Task: estimate the r2SCAN result for an O atom (bonded to 1 In, 1 Ga and 1 Zn; 3.00 Å from the defect) at interstitial H (charge -1; as a hydroxyl; nearest metals Ga at 2.5 Å, Ga at 2.7 Å, In at 2.7 Å, Zn at 2.7 Å and Ga at 2.8 Å) in amorphous InGaZnO4 (remark: such values missed their lab check; a learned potential made the glass; it may ionize in a larger cell; metals trap two of the electrons, and in HSE06 such forms are almost never as stable as charge +1; includes a lasting rearrangement of the glass).
Answer: quadrupole coupling C_Q of ¹⁷O 4.37 MHz and field-gradient asymmetry η 0.88